First-principles data

When a chlorine-on-oxygen antisite defect in WO2Cl2 [Pmc2_1, No. 26] (crystallographic site 2a located at 0, 0.49, 0.48) is calculated with r2SCAN+rVV10 with HSE06 band edges (remark: further charges may be stable), the zero-phonon line for hole capture in charge state 0 is 2.31 eV, the lattice reorganization energy λ (h⁺ capture, initial q = 0) is 0.46 eV, the mean phonon energy ħω for hole capture at q = 0 is 61 meV, the classical hole capture barrier (q = 0) is 1.87 eV, the emission maximum assuming radiative hole capture by a center of charge 0 is 1.85 eV and the FWHM at 300 K of the luminescence from hole capture by a centre of charge 0 is 0.43 eV.